According to r²SCAN ΔSCF, Ca on Al's site next to Hf on Al's site in wurtzite AlN (space group P63mc) (charge 0, atom: Hf with 5 N at 1.98 to 2.84 Å, part of the defect) (remark: such values missed their lab check, which had only other elements; the frozen core may make Hf's shifts 10 to 20% too large) has a Hf 4f binding energy minus that of hafnium substituting for aluminum in charge state +1 of -0.77 eV, an initial-state contribution to the Hf 4f core-level shift relative to substitutional Hf on the Al site in charge state +1 of -0.75 eV and a final-state contribution to the Hf 4f core-level shift relative to Hf on the Al site in charge state +1 of -0.02 eV.
According to r²SCAN+rVV10, a (101)-oriented TiO$_2$/GeO$_2$ superlattice in the rutile structure (alternating 1 and 3 cation planes, zero stress) (remark: not checked against measurements) has an energy with respect to 0.25 rutile TiO$_2$ + 0.75 rutile GeO$_2$ of 65.5 meV per formula unit.
At the r²SCAN+rVV10 level, a surface Si atom (bonded to 3 C, and to Br of the adsorbate; level with the adsorbate-free surface's top heavy atom) beside reacted HBr (split into Br (on Si) and H (on C)) on bare (11$\bar{2}$0) face of 4H-SiC (adsorption density 0.93 nm⁻²) (remark: other products may be lower) shows a length of the shortest silicon–carbon bond of 1.81 Å, a longest Si–C bond of 1.95 Å and a length of the Si-Br bond to the adsorbed species of 2.26 Å.
At the ωB97M-V/SMD//B3LYP-D4 level, the aqueous cleavage of the Si-P bond of Si(OH)3-PH2 (a cluster model of phosphorus-doped silicon) by HF2⁻ (3 further explicit waters, etchant at 1 mol/L, associative path) (remark: this method missed its lab check) shows an electronic part (gas phase) of the Gibbs activation barrier at 25 °C of -103.2 kJ mol⁻¹, a continuum solvation contribution to the Gibbs energy of activation at 25 °C of 82.2 kJ mol⁻¹, a ΔZPVE term in ΔG‡ (25 °C) of 14.6 kJ mol⁻¹, a thermal enthalpy term in the activation free energy at 25 °C of -0.7 kJ mol⁻¹ and an entropic barrier −TΔS‡ at 25 °C of 52.6 kJ mol⁻¹.
According to r²SCAN+rVV10, HF-covered rutile SnO$_2$(110) (7.0 HF/nm², initially bare) (1.29 nm² surface cell) (remark: sensitive to the slab's thickness) has an avg. Bader partial charge prior to modification, surface O binding 1 added H of -1.22 e, a Q$_{Bader}$ (mean, after modification) of surface O bonded to 1 added H of -1.27 e, a mean O–Sn back-bond length before modification, for back bonds that stay intact, surface O bonded to 1 of the added H of 1.978 Å and an average length of the unbroken O–Sn back bonds after surface modification, for surface O atoms with 1 added H attached of 2.084 Å.
According to r²SCAN+rVV10, the removal of one surface atom as H2O(g) on hexagonal La$_2$O$_3$(0001) + 11.6 HBr/nm² (adsorbed on the bare surface) (1.20 nm² surface cell) (remark: not checked against measurements; a rebuilt layer, which a real surface needn't reach; an upper bound) has an energy of removal at the most favourable site found, using surface ligands where any are needed of 1.37 eV.
At the HSE06+D3(BJ) level, an extra hydrogen atom in an interstitial position near the boundary between SiO$_2$ (amorphous) and MoS$_2$ (monolayer) (0.4 Å inside 1L MoS$_2$ from interface #1, 1 O neighbours at charge +1, 1 S neighbours at charge -1) (remark: one site in one model; its depth differs with its charge; this method missed its lab check; includes rebonding) shows a vertical 0→+1 CTL above the VBM of 1L MoS$_2$ of 0.49 eV, a reorganisation energy released in charge state +1 after vertical charge transition from 0 of 1.06 eV and a mass-weighted structural difference between the equilibrium geometries in charge states +1 and 0 of 5.1 amu^½ Å.
According to optB86b-vdW on r²SCAN geometries, Re diffusion via vacancies in titanium trialuminide (TiAl$_3$) (space group I4/mmm, #139) (from substitutional Re on the Al sublattice plus an Al vacancy, the most stable pair having Re on an Ti site) (remark: the same calculation in r2SCAN missed its lab check) has an activation energy of diffusion at a fixed vacancy concentration of 0.73 eV.